DFT results

Crystal & Symmetry & Case & Functional & Remark & Result \\
\hline
intermetallic Sc₃Ru₂In₃ & P31m, #157 & neutral In-on-Sc antisite, calculated in a cell of 24 atoms & LDA+SOC & - & DOS within ~0.4 eV of E_F 0.700 states/eV per atom \\
barium gold zinc silicide BaAuZn₂Si & I4mm, #107 & Zn-site Cd, 1 of 10 replaced & r2SCAN & - & DOS within ~0.4 eV of E_F 0.357 states/eV per atom \\
intermetallic ScZrTiAl & P4/nmm, #129 & neutral vacancy on the Zr sublattice, calculated in a cell of 32 atoms & HSE06 & - & DOS within ~0.4 eV of E_F 0.786 states/eV per atom \\
palladium boride Pd₂B & Pnnm, #58 & - & HSE06 & - & DOS within ~0.4 eV of E_F 0.205 states/eV per atom \\
C40 MoSi₂ & - & Mo-site Hf, 1 of 9 replaced & HSE06 & - & theoretical energy gap between occupied and unoccupied states 0.062 eV \\
zirconium nickel silicide Zr₃Ni₂Si₄ & C2/m, #12 & Zr-site Nb (13-fold site), 1 of 9 replaced & r2SCAN & - & DOS within ~0.4 eV of E_F 0.386 states/eV per atom \\
intermetallic CoCu₄ & R3̄m, #166 & (101̄1) face, thickness t = 8.6 Å & PET-OMat-S (machine-learned potential) & - & specific surface energy 1.8 J m-2 \\
Ge₂Si₂Y₃ & P1̄, #2 & - & r2SCAN & - & mean atomic volume 21 Å^3/atom \\
thortveitite-type Ca2As2O7 & C2/m & H substituting for O (site 1 of 3), 1 in 21 & r2SCANh & doubtful: the cell's symmetry or starting geometry may have kept it from a lower structure & theoretical largest spacing between adjacent energy levels near the Fermi level 1.936 eV; theoretical energy gap between occupied and unoccupied states 1.265 eV \\
Sb₂TeY₃ & P3̄m1, #164 & (112̄0) face, thickness t = 8.6 Å & r2SCAN & - & avg. NN distance r_NN 3.009 Å; film thickness (nucleus to nucleus) 6.997 Å; separation of the closest pair of atoms 2.934 Å \\
magnesium ruthenium lead oxide MgRuPb₂O₆ & C2/m, #12 & - & HSE06 & - & largest single-site spin moment (m_max) 1.536 Bohr magnetons \\
intermetallic Cu₂Ni₃Sn₂ & Cm, #8 & (010) face, thickness t = 5.8 Å & r2SCAN & - & avg. NN distance r_NN 2.453 Å; film thickness (nucleus to nucleus) 4.376 Å; separation of the closest pair of atoms 2.344 Å \\